| Formula | Space group | System | Theory | Result |
|---|---|---|---|---|
| Pd₆AuSb₂ | C2/m, #12 | - | DFT (PBEsol) | Debye temperature (elastic) 189.0 K |
| NaCaP | F4̄3m, #216 | (110) surface plane, 14.2 Å slab | sX-LDA | electron affinity χ 2.7 eV |
| Zr2NbAu | P4/mmm | (110) surface, 9.7 Å film | r²SCAN+SOC | specific surface energy 1.8 J/m² |
| CrIr₂Rh | I4̄m2, #119 | - | MACE-MPA-0 (machine-learned potential) | E_f -0.1 eV per atom |